Calculated properties

formula & symmetry & functional & result & lab value \\
\hline
Co2 Mn6 Mo1 Ni6 O24 & P-3, #147 & HSE06 & theoretical E$_{g}$^dir 2.60 eV; mass per unit volume 5.85 g/cm3; E$_{hull}$ (compound itself excluded from the hull) 41 meV/atom & - \\
Cu2BeO4 & Fd-3m & HSE06 & theoretical E$_{g}$^dir 2.15 eV & - \\
rhombohedral perovskite lanthanum chromite & - & r2SCAN+U & theoretical E$_{g}$^dir 2.96 eV & LaCrO3 (orthorhombic, Pnma): optical gap = 3.4 eV (optical measurement) \\
O6 Pd2 Ti1 & P4$_{2}$/mnm, #136 & r2SCANh & theoretical E$_{g}$^dir 1.37 eV; theoretical E$_{gap}$ with SO coupling 1.21 eV; mass per unit volume 6.32 g/cm3; E$_{hull}$ (compound itself excluded from the hull) 38 meV/atom & - \\